Crystal & Case & Theory & Shortest S-Rh contact [angstrom] & Sulfur solute charge by Bader partitioning [e] & GB expansion along the plane normal, referenced to the clean GB [angstrom] \\
\hline
S at the Σ5 (210)[001] symmetric tilt grain boundary of Rh (fcc) & interstitial, 1.24 solute atoms per nm² & r²SCAN & 2.19 & -0.29 & 0.15 \\